First-principles data

Crystal; Symmetry; System; Functional; Remark; Result
dimerized Si(100) (2×1) fully covered by OH/H pairs, one per dimer, with the OH groups in line along one side of the row; -; "O atom (in Cl2MoO2; bonded to Mo) of reacted MoO2Cl2 (inserted into a surface Si-Si bond), surface concentration Γ = 0.85 nm⁻²"; r2SCAN on r2SCAN+rVV10 geometries; "other products may be lower; less sure, as electrons probably drifted into a level that the hole pulls down"; "Bader atomic charge q(O) in the core-hole final state, hole charge counted -0.51 e; increase in the adsorbate's Bader electron population with the core hole (an overestimate of the charge transfer) 0.65"
hydroxylated α-cristobalite SiO2(101) (single silanols, 4.9 OH/nm²); -; "O atom (in C2H6AlO3; bonded to H and O; donating an H bond to O) of the adsorbed product of the step O-AlMe2* + O3 → O-AlMe(CH2-OOOH)* (earlier: AlMe3 monomer binds at O-H and loses Me as CH4), surface concentration Γ = 0.61 nm⁻²"; r2SCAN on r2SCAN+rVV10 geometries; the product may have lower forms; O Bader charge (ground state) -0.62 e
InGaZnO4 (amorphous, 6.9 surface OH per nm²); -; "surface O atom (bonded to H and 2 Zn, and to Ga of the adsorbate; donating an H bond to Cl; 0.8 Å below the adsorbate-free surface's top heavy atom) beside reacted GaCl3 (split into Cl2Ga (on O) and Cl (on Zn)), surface concentration Γ = 0.86 nm⁻²"; r2SCAN on r2SCAN+rVV10 geometries; "one small patch, and a learned potential made the glass; the surface is metastable, as it has a lower form; other products may be lower"; "O Bader charge (ground state) -1.32 e; Bader atomic charge q(O) in the core-hole final state, hole charge counted -0.85 e"
sapphire (Al2O3); -; substitutional fluorine on the oxygen site next to substitutional gallium on the aluminum site (FO–GaAl), defect charge of +1; r²SCAN; -; "atoms-in-molecules (AIM) charge of one oxygen atom 2.9 Å from the defect's center -1.56 e; O Bader charge (mean of 2 atoms, 3.2 Å from defect centre) -1.68 e; O Bader charge (mean of 2 atoms, 3.6 Å from defect centre) -1.68 e; atoms-in-molecules (AIM) charge of one oxygen atom 3.7 Å from the defect's center -1.68 e"
Ta2O5 (amorphous, 4.7 surface OH per nm²); -; "surface O atom (bonded to H and Ta; 0.3 Å below the surface's top heavy atom)"; r2SCAN on r2SCAN+rVV10 geometries; "one small patch, and a learned potential made the glass; the surface is metastable, as it has a lower form"; "O Bader charge (ground state) -1.22 e; Bader atomic charge q(O) in the core-hole final state, hole charge counted -0.72 e"
pristine NiAl (110) facet; -; "O atom (in OS; bonded to S, and to Al of the surface) of reacted SOCl2 (split into OS (on Al and Ni) and 2 × Cl (on Al and Ni)), surface concentration Γ = 1.08 nm⁻²"; r2SCAN on r2SCAN+rVV10 geometries; other products may be lower; "O Bader charge (ground state) -1.30 e; Bader atomic charge q(O) in the core-hole final state, hole charge counted -0.82 e; increase in the adsorbate's Bader electron population with the core hole (an overestimate of the charge transfer) 0.71"
CeO2; Fm-3m; fluorite-type structure; r²SCAN; -; "Bader charge of O (on the site beside 4 Ce and 6 O) -1.20 e; Bader charge of Ce (on the site beside 8 O) 2.39 e"
MIM capacitor with TiN(001) electrodes, amorphous HfO2 and amorphous SiO2 dielectrics and 1.7 added O per nm²; -; "added O atom (bonded to 4 Ti at 1.89 to 1.91 Å; 3.2 Å into the electrode from the electrode's outer plane against the amorphous HfO2) at interstitial O (3.2 Å into the electrode from the electrode's outer plane against the amorphous HfO2) in a stack"; r²SCAN; one small model of the interface; O Bader charge (ground state) -1.15 e
monoclinic ZrO2; No. 14; substitutional chlorine on the oxygen site (ClO), charge +1, on the O site with 3 Zr at 2.05 to 2.16 Å, atom: O with 4 Zr at 2.05 to 2.29 Å, 4.4 Å from the defect; r²SCAN; -; "net Bader charge on O in the ground state -1.34 e; Δq_Bader(O) relative to the pristine bulk 0.02 e"
hydroxylated m-HfO2(-111) with terminal and bridging OH coverages of 2.3 and 2.3 nm⁻²; -; "O atom (bonded to C and Si, and to Hf of the surface; one of 2 alike) of intact adsorbed Si(OEt)4, surface concentration Γ = 0.76 nm⁻²"; r2SCAN on r2SCAN+rVV10 geometries; -; "O Bader charge (ground state) -1.35 e; Bader atomic charge q(O) in the core-hole final state, hole charge counted -0.80 e; increase in the adsorbate's Bader electron population with the core hole (an overestimate of the charge transfer) 0.19; initial-state ΔBE(O 1s) range across like atoms (max − min) 0.12 eV"
TiN(001)/m-HfO2(010)/TiN(001) stack; -; "O atom (bonded to 1 Ti at 2.02 Å and 2 Hf at 2.02 to 2.09 Å; 2.7 Å from the defect's centre; 2.0 Å into the monoclinic HfO2(010) from the electrode's outer plane) at C on O's site (2.2 Å into the monoclinic HfO2(010) from the electrode's outer plane) in a stack"; r²SCAN; "one small model of the interface; the stack has a lower, rebuilt form; includes a wider rearrangement of the stack"; "O Bader charge (ground state) -1.28 e; number of extra electrons on the core-ionised atom in bands within approximately 1 eV of the Fermi level -0.01"
bare TiO2 anatase (101) surface; -; "surface O atom (bonded to 3 Ti, and to Hf of the adsorbate; 0.5 Å below the adsorbate-free surface's top heavy atom) beside the adsorbed product of the step Hf(NMe2)4 → Hf(NMe2)3* + NMe2*, surface concentration Γ = 0.86 nm⁻²"; r2SCAN on r2SCAN+rVV10 geometries; the product may have lower forms; "O Bader charge (ground state) -1.27 e; Bader atomic charge q(O) in the core-hole final state, hole charge counted -0.81 e"